## TiZn3Ga3 [Cmmm]
DFT (r2SCAN) results
total magnetic moment per atom: 0.00 μB per atom

## Hf5ZrN6 [P63/mmc]
DFT (r2SCAN) results
formation energy from the elements: -1.94 eV/atom